Simulation summary

crystal & symmetry & system & method & remark & result \\
\hline
Ba2N2Zn & #139 & (100) plane strained biaxially by -1% & DFT-LDA & doubtful: the gap is so narrow that the bands may be inverted & harmonic mean of the directional hole effective masses 0.615 m₀ \\
phase III anhydrous sodium sulfate & - & - & DFT (PBE) & - & harmonic mean of the directional hole effective masses 3.780 m₀ \\
SrZnSn2O6 & P4/mmm & - & DFT (PBE) & doubtful & harmonic mean of the directional hole effective masses 1.229 m₀ \\
C2HfSi & #160 & - & PW91 & doubtful & harmonic mean of the directional hole effective masses 1.321 m₀ \\
CCdFKO3 & #187 & - & r2SCAN+rVV10 & doubtful & harmonic mean of the directional hole effective masses 5.768 m₀ \\
Cd5HgTe6 & #8 & - & SCAN & - & harmonic mean of the directional hole effective masses 0.122 m₀ \\
ordered CaZr0.5Ti0.5O3 & #99 & - & MS2 & doubtful & harmonic mean of the directional hole effective masses 1.512 m₀ \\
HfS2Se2Sn & #156 & (0001) plane strained biaxially by -3% & PBE+D3(BJ) & - & harmonic mean of the directional hole effective masses 0.335 m₀; strain energy per atom 20.99 meV/atom; average of the two in-plane principal stresses (tension taken as positive) -4.938 GPa \\
N4PbSi2 & #11 & - & optB88-vdW & - & harmonic mean of the directional hole effective masses 1.393 m₀ \\
yttrium orthoniobate & #65 & - & LAK & - & harmonic mean of the directional hole effective masses 2.287 m₀; Hill shear modulus 80.44 GPa; VRH-averaged elastic modulus E 210.1 GPa; Poisson's ratio νH in the Hill approximation 0.306; longitudinal sound velocity vl (polycrystalline) 7.567 km/s \\
wolframite-type magnesium tungsten oxide & - & (100)-plane biaxial strain: +1.6%, cell clamped out of plane & r2SCAN meta-GGA & doubtful & harmonic mean of the directional hole effective masses 4.141 m₀ \\
Al2GaN4Y & #12 & - & r2SCAN meta-GGA & doubtful & harmonic mean of the directional hole effective masses 0.484 m₀ \\